With DFT-r2SCAN, we obtain for Ca2Cu4Te3Se (Cm, monoclinic) a calculated density of 5.817 g cm⁻³, an average nearest-neighbor distance of 2.625 Å, a cell parameter a of 16.04 Å, a cell parameter along the b axis of 4.287 Å, a unit-cell edge length c of 7.423 Å and a conventional-cell β of 117.0 °.
Calculations on Cs4Zn4As3P (Imm2) with MACE-MPA-0 (machine-learned potential) yield a cell volume per atom of 31.4 A^3/atom.
With GAM, we obtain for TiMoGe4 (C2/m, monoclinic) a near-Fermi-level density of states (DOS, window half-width ≈ 0.2 eV) of 0.323 states/eV per atom.
With DFT (LDA), we obtain for RuCu2Al (Pmmm, orthorhombic) a near-Fermi-level density of states (DOS, window half-width ≈ 0.2 eV) of 0.345 states/eV per atom and an average electron speed at the Fermi level of 5.109 10⁵ m/s.
With r2SCAN+rVV10, we obtain for SnSTe (C2/m, monoclinic) (+1.6% biaxial strain parallel to (100), zero out-of-plane strain) a near-Fermi-level density of states (DOS, window half-width ≈ 0.2 eV) of 0.152 states/eV per atom, an E(ε) − E(0) of 5.143 meV per atom and a mean in-plane normal stress in the tension-positive convention of 1.741 GPa.
With DFT-r2SCAN, we obtain for Sr6As3ICl2 (C2/m, monoclinic) an E_f of -1.89 eV per atom.
With DFT-r2SCAN, we obtain for Sc3YAl2N6 (P-3m1, trigonal) an E_f of -1.80 eV per atom.
Calculations on NbPd (Pmma, orthorhombic) with r2SCAN+SOC yield an E_f of -0.27 eV per atom.
With HSE03, we obtain for MoNiGa (P-62m, hexagonal) a calculated band-gap energy of 0.00 eV.
With DFT-r2SCAN, we obtain for Sr2Au2MgO2Se2 (I4/mmm, tetragonal) a calculated minimum direct energy gap of 0.466 eV.
With DFT-PBEsol, we obtain for CsBaN3O6 (R3, rhombohedral) (in the unit cell of CsCaN3O6) a calculated band-gap energy of 1.98 eV.
Calculations on Ta3Mo5 (P4mm, tetragonal) with EAM (force field) yield a frequency of the lowest Γ-point optical mode (negative values denote imaginary frequencies) of 65.27 cm^-1.
Calculations on BaAgAl2 (R-3m, rhombohedral) with r2SCAN-L yield an E_f of -0.24 eV per atom.
With r2SCAN+D4, we obtain for Cs2AgAs (Cmcm) a cell volume per atom of 36.4 A^3/atom.
Calculations on BeZn2SeTe2 (P63mc) (on the lattice of BeZn2STe2) with MACE-MPA-0 (machine-learned potential) (remark: without LO-TO splitting) yield a highest Γ-point phonon frequency of 505 cm^-1.
Calculations on ordered AlAs0.25Sb0.75 (P-4m2, tetragonal) (under uniaxial strain of -2% in the [100] direction) with DFT-PBEsol yield an E(ε) − E(0) of 2.980 meV per atom and a σ (uniaxial, tension positive) of -1.720 GPa.
Calculations on CoPt3 (Pm-3m, cubic) (+1.5% isotropic strain within the (001) plane) with DFT-PBEsol yield a frequency of the lowest Γ-point optical mode (negative values denote imaginary frequencies) of 109.8 cm^-1.
With DFT-r2SCAN, we obtain for CsAgBr2 (P4/nmm, tetragonal) a static ε_r of 8.0.
Calculations on Li4NI (R-3m) (on the lattice of Li4NBr) with DD-RSH-CAM yield a calculated band-gap energy of 3.16 eV.
Calculations on ZrGeO4 (I41/a) with DD-r2SCANH+SOC yield a calculated minimum direct energy gap of 6.844 eV.
Calculations on hafnium tin carbide MAX phase with DFT-r2SCAN yield a cell volume per atom of 17.3 A^3/atom.
With HISS+SOC, we obtain for Ta4CuAl3 (P3m1, trigonal) a near-Fermi-level density of states (DOS, window half-width ≈ 0.2 eV) of 0.589 states/eV per atom.
With N12-SX, we obtain for RbVN2 (Fd-3m, cubic) an average electron effective mass of 0.29 m₀.
With DFT-r2SCAN, we obtain for Ta2GaC MAX phase a near-Fermi-level density of states (DOS, window half-width ≈ 0.2 eV) of 0.358 states/eV per atom and a structural energy difference relative to the R3m form of 2.11 meV per atom.
Calculations on BaMnSi (P4/nmm, tetragonal) with r2SCAN+D3(BJ) yield a frequency of the lowest Γ-point optical mode (negative values denote imaginary frequencies) of 64.96 cm^-1.
Calculations on YScCS (P-3m1) with DFT-HSE06 (remark: doubtful) yield a calculated band-gap energy of 0.56 eV.
Calculations on In3Ga2N4As (R3m, rhombohedral) with PET-OMAD-S (machine-learned potential) yield an E_f of -0.09 eV per atom.
Calculations on MnIr8 (I4/mmm, tetragonal) with MACE-MPA-0 (machine-learned potential) yield a frequency of the lowest Γ-point optical mode (negative values denote imaginary frequencies) of 98.61 cm^-1.
With DFT-HSE06, we obtain for Rb2PdS2 (Immm, orthorhombic) (under uniaxial strain of +0.5% in the [100] direction) a calculated minimum direct energy gap of 2.786 eV.
With vdW-DF2, we obtain for PtCo3Al4 (P4/mmm, tetragonal) a cell volume per atom of 13.3 A^3/atom.
Calculations on K3LuV2O8 (P-3m1, trigonal) with DFT-r2SCAN yield an E_f of -2.80 eV per atom.
Calculations on CuYIn (P6_3/mmc, hexagonal) with DFT-PBEsol yield an E_f of -0.40 eV per atom.